As measured, Cs2BaBr4 (phase not stated) has a density of 4.4 g/cm³ (Eu-doped). r2SCAN+rVV10 predicts that Cs2BaBr4 (Pbam) has a mass per unit volume of 3.86 g/cc, an E_hull (compound itself excluded from the hull) of 49 meV/atom and an energy of cohesion of 3.61 eV/atom. r2SCAN+U+rVV10 predicts that Mo3O3Cl11 (P1) has a mass per unit volume of 2.88 g/cc and an E_hull (compound itself excluded from the hull) of 50 meV/atom. r2SCAN+rVV10 predicts that (C2H8N)2(Br2)Cl2 (C2/m) has a mass per unit volume of 1.89 g/cc, an E_hull (compound itself excluded from the hull) of 94 meV/atom and an energy of cohesion of 3.56 eV/atom. DFT-r2SCAN gives Ni2FeAl (Fm-3m) a mass per unit volume of 7.17 g/cc, an energy of cohesion of 4.74 eV/atom and a DOS at the Fermi level of 0.961 per eV per atom. DFT-r2SCAN predicts that LiOsO3 (Pmma) has a mass per unit volume of 7.79 g/cc, an E_hull (compound itself excluded from the hull) of 87 meV/atom, an energy of cohesion of 5.07 eV/atom and a DOS at the Fermi level of 0.27 per eV per atom. DFT-PBE gives KMnF4 (P21/c) a mass per unit volume of 3.03 g/cc and an energy of cohesion of 4.21 eV/atom. DFT-r2SCAN gives YCo3Ni2 (P6/mmm) a mass per unit volume of 7.78 g/cc, an E_hull (compound itself excluded from the hull) of 43 meV/atom, an energy of cohesion of 4.73 eV/atom and a DOS at the Fermi level of 0.85 per eV per atom. DFT-r2SCAN predicts that U3Si2C (P4/mbm) has a mass per unit volume of 10.91 g/cc, an E_hull (compound itself excluded from the hull) of 6 meV/atom, an energy of cohesion of 5.91 eV/atom and a DOS at the Fermi level of 0.88 per eV per atom. DFT-r2SCAN predicts that Ni3Ga (Fm-3m) has a mass per unit volume of 9.22 g/cc, an E_hull (compound itself excluded from the hull) of 56 meV/atom, an energy of cohesion of 4.42 eV/atom and a DOS at the Fermi level of 0.70 per eV per atom. DFT-PBE gives Cs3PtI (R-3) a mass per unit volume of 3.96 g/cc, an E_hull (compound itself excluded from the hull) of 27 meV/atom and an energy of cohesion of 2.43 eV/atom. DFT-r2SCAN predicts that MgAlB2 (R3m) has a mass per unit volume of 2.65 g/cc, an E_hull (compound itself excluded from the hull) of 51 meV/atom, an energy of cohesion of 4.51 eV/atom and a DOS at the Fermi level of 0.20 per eV per atom. DFT-r2SCAN predicts that NbAsO4 (Pna21) has a mass per unit volume of 4.79 g/cc and an energy of cohesion of 5.62 eV/atom. r2SCAN+rVV10 gives Li4CaEuPb2 (R-3m) a mass per unit volume of 6.08 g/cc, an E_hull (compound itself excluded from the hull) of 2 meV/atom, an energy of cohesion of 2.67 eV/atom and a DOS at the Fermi level of 0.10 per eV per atom. DFT-r2SCAN predicts that Na2AgF4 (P21/c) has a mass per unit volume of 4.08 g/cc, an E_hull (compound itself excluded from the hull) of 13 meV/atom and an energy of cohesion of 3.48 eV/atom. DFT-r2SCAN predicts that Li2GeTeO6 (R3) has a mass per unit volume of 5.50 g/cc and an energy of cohesion of 4.32 eV/atom. DFT-r2SCAN predicts that Ca2CoNiSi6 (Amm2) has a mass per unit volume of 3.85 g/cc, an E_hull (compound itself excluded from the hull) of 38 meV/atom, an energy of cohesion of 4.61 eV/atom and a DOS at the Fermi level of 0.27 per eV per atom. DFT-r2SCAN predicts that ZnCrF6 (R-3) has a mass per unit volume of 4.02 g/cc, an E_hull (compound itself excluded from the hull) of -38 meV/atom and an energy of cohesion of 3.97 eV/atom. DFT-r2SCAN predicts that Ta4Ir3Pd (P4/mmm) has a mass per unit volume of 18.36 g/cc, an energy of cohesion of 7.72 eV/atom and a DOS at the Fermi level of 0.68 per eV per atom. DFT-PBE predicts that Co2MnAl (Fm-3m) has a mass per unit volume of 7.18 g/cc, an E_hull (compound itself excluded from the hull) of -44 meV/atom, an energy of cohesion of 4.69 eV/atom and a DOS at the Fermi level of 0.41 per eV per atom. r2SCAN+rVV10 gives Tl2AgCuTe2 (Pmc21) a mass per unit volume of 8.96 g/cc, an E_hull (compound itself excluded from the hull) of 30 meV/atom and an energy of cohesion of 3.04 eV/atom. r2SCAN+U gives SrFeSi2O6 (I4/m) a mass per unit volume of 3.59 g/cc and an E_hull (compound itself excluded from the hull) of 37 meV/atom. r2SCAN+U gives Rb3Mn2Sb2F13 (C2/m) a mass per unit volume of 4.31 g/cc and an E_hull (compound itself excluded from the hull) of 46 meV/atom. r2SCAN+rVV10 gives Rb2K4S3 (Amm2) a mass per unit volume of 2.53 g/cc, an E_hull (compound itself excluded from the hull) of 10 meV/atom and an energy of cohesion of 2.88 eV/atom. r2SCAN+U predicts that CrWCl4F2 (P4/m) has a mass per unit volume of 4.04 g/cc and an E_hull (compound itself excluded from the hull) of 183 meV/atom. DFT-PBE gives Gd2Zn2O2S3 (I-4m2) a mass per unit volume of 5.74 g/cc, an E_hull (compound itself excluded from the hull) of 68 meV/atom and an energy of cohesion of 4.82 eV/atom. DFT-r2SCAN gives Fe2TaGa (Fm-3m) a mass per unit volume of 11.30 g/cc, an energy of cohesion of 5.18 eV/atom and a DOS at the Fermi level of 0.40 per eV per atom. r2SCAN+rVV10 gives Zr2Se3S (P-3m1) a mass per unit volume of 5.00 g/cc, an E_hull (compound itself excluded from the hull) of 3 meV/atom and an energy of cohesion of 5.48 eV/atom. Measurements on MnF2 (Pbcn) find a density of 3.99 g/cm³ (orthorhombic high-pressure phase (II), X-ray density, X-ray diffraction). r2SCAN+U gives MnF2 (Pbcn) a mass per unit volume of 3.99 g/cc. DFT-r2SCAN predicts that IrVO4 (P21) has a mass per unit volume of 8.37 g/cc, an E_hull (compound itself excluded from the hull) of 15 meV/atom and an energy of cohesion of 5.65 eV/atom. DFT-r2SCAN predicts that Ag2CoF5 (C2/c) has a mass per unit volume of 5.72 g/cc, an E_hull (compound itself excluded from the hull) of -5 meV/atom and an energy of cohesion of 3.57 eV/atom. DFT-r2SCAN gives ThB4C2 (I4/mmm) a mass per unit volume of 8.15 g/cc, an energy of cohesion of 6.76 eV/atom and a DOS at the Fermi level of 0.107 per eV per atom. DFT-r2SCAN gives Ti4Co2N (Fd-3m) a mass per unit volume of 6.08 g/cc, an E_hull (compound itself excluded from the hull) of 40 meV/atom, an energy of cohesion of 5.53 eV/atom and a DOS at the Fermi level of 0.53 per eV per atom.